Computed values

## amorphous SiO2 with 4.1 OH per nm², band of the Hf-N stretch of N bonded to two C and Hf (the highest in wavenumber of 3 such; one mode per cell) at the reacting site after the step O-H* + Hf(NEtMe)4 → O-Hf(NEtMe)3* + HNEtMe, 1.5 nm² cell
rev-vdW-DF2 results
remark: not checked against measurements; one small patch, and a learned potential made the glass; the product may have lower forms
surface-normal component of the infrared intensity per cell: 3.1 km/mol